First-principles data

According to r2SCAN meta-GGA, Zn₇Au₂Pd₂ [C2/m] has an interband ε2 (3 eV) of 9.7 and an interband ε2 (5 eV) of 4.9.